Computed values

- amorphous In-Ga oxide (In:Ga = 3:1), In atom (bonded to 5 O; 3.02 Å from the defect) at an O vacancy holding two H (charge 0; as two H on metals; the missing O was bonded to 1 In and 2 Ga; nearest metals Ga at 1.9 Å, Ga at 2.0 Å, In at 2.3 Å, In at 3.2 Å and Ga at 3.2 Å): HSE06 on r²SCAN geometries (remark: such values missed their lab check, which had only other elements; a learned potential made the glass; the sign means little, as η is near 1) ¹¹⁵In nuclear quadrupole coupling constant (C_Q) 199 MHz
- low quartz (silicon dioxide), S_O: DD-RSH-CAM ZPL position for electron capture by a center of charge +1 7.43 eV, structural relaxation energy after a defect of charge +1 captures an electron 1.15 eV, average phonon energy ⟨ħω⟩ for electron trapping at a defect of charge +1 92 meV, HR factor S, lower limit (e⁻ capture, charge state +1) 12.5, classical NMP barrier (e⁻ capture, initial charge state +1) 8.54 eV, PL peak position for radiative electron capture by the +1 charge state 6.28 eV
- zinc-blende carborundum, Naᵢ, μ_i = μ_i(pure element) for every species: DFT-HSE06 (remark: a lower state may be missing; not checked against measurements) formation energy with the Fermi level at midgap 6.46 eV, equilibrium charge state for a mid-gap Fermi level 1 e, defect formation energy at the valence band maximum (q = +1) 5.35 eV
- Sr₂TiO₄ in the Ruddlesden-Popper structure with 2 substitutional Ba on the Sr sublattice per 4-formula-unit cell, lowest arrangement found, stress-free, space group Pmma, the ideal Ruddlesden-Popper cell's axes a ≤ b, single domain at 0 K and fixed strain: DFT (LDA) (remark: the same calculation in r2SCAN+rVV10 missed its lab check) effective k value along b over ±1 MV/cm 85.1, electric-field-induced polarisation in the b direction under 1 MV/cm 7.45 μC/cm², stored energy density at 1 MV/cm along the b axis 3.52 J/cm³
- amorphous HfO₂ with 6.7×10¹⁴ OH/cm², reaction Hf(NMe2)4 → HfC8H24N4(H)* (in which the surface's O-H bond parts, with what it took from the surface in brackets; Hf(NMe2)4 = tetrakis(dimethylamido)hafnium) at a full inhibitor layer of butylamine (bound by BuNH2 + OH* → C4H10N* + H2O; 4.2 per nm²), less one molecule per cell,, supercell area 1.19 nm², p_gas = 10 Pa: transition-state theory on HSE06-D3(BJ)//r²SCAN+rVV10 (remark: not checked against measurements; from a constrained structure, not a true saddle; one patch of a glass that a learned potential made; the top may be a constrained point on the way into the layer; with estimated vibrations) log10 of the surface reaction rate constant relative to the adsorbed state, k in s⁻¹, T = 250 °C -1.2
- scandium trialuminide (Pm3̄m), freestanding 2.36-nm-thick (111)-oriented thin film, number of atomic layers N = 10: DFT-r2SCAN (remark: this method missed its lab check on elements' work functions) work function Φ 4.37 eV
- an isolated pair of neutral B and Mn atoms, lowest electronic state found, relative to the separate atoms: scalar-relativistic ωB97M-V (remark: not checked against measurements) pair potential V(r) at r = 1.4 Å 1.019 eV, pair potential V(r) at r = 1.5 Å 0.306 eV, pair potential V(r) at r = 1.6 Å -0.070 eV
- the gas-phase reaction TiCpEt3 → TiCpHEt2 + C2H4: ωB97M-V//PBE0-D3(BJ) (remark: not checked against measurements) Δ‡H at 298 K (one step) 126.8 kJ mol⁻¹, ΔG^‡ for one step at 298 K, 1 bar 131 kJ mol⁻¹, ΔG^‡ for one step at 500 K, 1 bar 133 kJ mol⁻¹, ΔG^‡ for one step at 700 K, 1 bar 135 kJ mol⁻¹
- PdNbSi (Pnma), at the r2SCAN equilibrium geometry, lattice constants ordered b < a < c: DFT-PBEsol average Fermi velocity 2.85 ×10⁵ m/s
- layered hexagonal (held flat) GaN, clamped to the wurtzite phase's (0001) plane at +2% biaxial strain: HSE06 on r²SCAN+rVV10 geometries (remark: not checked against measurements) relative energy (wurtzite film = 0) 491.5 meV per formula unit
- amorphous Ta₂O₅ with 4.7×10¹⁴ OH/cm², H2 adsorbed on a full inhibitor layer of acetylacetone (enol) (bound by Hacac + OH* → C5H7O2* + H2O; 3.1 per nm²), supercell area 1.27 nm², p_gas = 10 Pa: transition-state theory on rev-vdW-DF2//r²SCAN+rVV10 (remark: r2SCAN+rVV10 missed its lab check on layers' densities and losses; one patch of a glass that a learned potential made; the slab has a lower form) log10 of the equilibrium site occupancy (fraction of sites) by the intact molecule at 250 °C, neglecting reactions -7.2
- reaction Pt(Cp)* + H* → Pt* + CpH* on Si-terminated PtSi(011) (axes b < a < c): harmonic transition-state theory on optB88-vdW//rev-vdW-DF2 (remark: the same calculation in rev-vdW-DF2 missed its lab check on barriers; only an estimate, as no saddle converged) log10 of the site-normalized forward rate constant in s⁻¹ at unit coverages, 200 °C -0.9, log10 of the site-normalized forward rate constant in s⁻¹ at unit coverages, 300 °C 1.8, log10 of the site-normalized forward rate constant in s⁻¹ at unit coverages, 400 °C 3.7, common logarithm of the rate constant of the back reaction in s⁻¹ per site, at 300 °C and unit coverages 3.0